compound  functional  remark  edge-diffusion jump rate per path along the base of the step at 25 °C [s⁻¹]  edge-diffusion jump rate per path along the base of the step at 100 °C [s⁻¹]  edge-diffusion jump rate per path along the base of the step at 250 °C [s⁻¹]  edge-diffusion jump rate per path along the base of the step at 400 °C [s⁻¹]
single hafnium adatom at an A-type step, with its square microfacet, on Ag(111)  transition-state theory on PBEsol with r2SCAN+rVV10's prefactor  the same calculation in r2SCAN+rVV10 missed its lab check on barriers; the adatom is metastable, as it's lower once it enters or rearranges the surface  83000  2.6e+06  1.3e+08  1.2e+09
single aluminum adatom at an A-type step, with its square microfacet, on Ir(111)  transition-state theory on PBEsol with r2SCAN+rVV10's prefactor  the same calculation in r2SCAN+rVV10 missed its lab check on barriers  0.084  54  87000  5.3e+06
isolated Fe(ads) at step B (triangular microfacet) of Pd(111)  transition-state theory on PBEsol  the same calculation in r2SCAN+rVV10 missed its lab check on barriers; the adatom is metastable, as it's lower once it enters or rearranges the surface  1.7e+06  2.9e+07  7.5e+08  4.5e+09
a single Al adatom at a B step (with a triangular microfacet) of Pt(111)  transition-state theory on PBEsol  the same calculation in r2SCAN+rVV10 missed its lab check on barriers  9.2e+07  7.5e+08  8.2e+09  3.1e+10
single Al adatom at an A-type step on Al(111) with Ta in every other edge site  transition-state theory on r2SCAN+rVV10  this method missed its lab check on barriers; a lower route may have been missed; a lower site may have been missed; the adatom is metastable, as it's lower once it enters or rearranges the surface; the added element's arrangement is assumed  0.00081  1.3  5700  600000
single aluminum adatom at an A-type step, with its square microfacet, on Rh(111)  transition-state theory on r2SCAN+rVV10 with PBEsol's prefactor  this method missed its lab check on barriers; the slab's magnetism may be an artefact  420  47000  1e+07  2.1e+08
single chromium adatom at an A-type step, with its square microfacet, on Cu(111)  transition-state theory on PBEsol with r2SCAN+rVV10's prefactor  the same calculation in r2SCAN+rVV10 missed its lab check on barriers  3e+08  1.9e+09  1.6e+10  5.1e+10
isolated Mg(ads) at step B (triangular microfacet) of Ru(0001)  transition-state theory on PBEsol  the same calculation in r2SCAN+rVV10 missed its lab check on barriers  4.9e+07  4.4e+08  5.5e+09  2.2e+10
Cr monomer at a close-packed step on Au(100)  transition-state theory on RPBE with r2SCAN+rVV10's prefactor  the same calculation in r2SCAN+rVV10 missed its lab check on barriers  930000  2e+07  6.8e+08  4.8e+09